Calculated properties

formula	symmetry	system	method	remark	result
NH2- and NH-covered beta-phase Si3N4(0001) (6.0 and 6.0 per nm², respectively)	-	C atom (in a molecule with no bond to the surface; bonded to 3 H and C; one of 4 alike) of intact adsorbed Hf(NEtMe)4, surface coverage 0.67 nm⁻²	r2SCAN on r2SCAN+rVV10 geometries	-	C Bader charge (ground state) 0.05 e; final-state Bader charge of C, including the core-hole charge -1.06 e; adsorbate's uptake of Bader electrons in response to core ionisation (overstates the charge transfer) 0.05; spread of the C 1s initial-state shifts across like atoms (highest minus lowest) 0.26 eV
TaP	I41md	free-standing 2.05 nm diameter [100] nanowire, 70 atoms per repeat, as Ta35P35	PBEsol on rescaled r2SCAN geometries	partly reconstructed from the ideal cut	maximum atomic magnetic moment 0.30 Bohr magnetons; lowest signed atom-resolved magnetic moment (positive along the largest moment) -0.22 Bohr magnetons; net magnetic moment per 70-atom cell (sum of atomic moments) 0.07 Bohr magnetons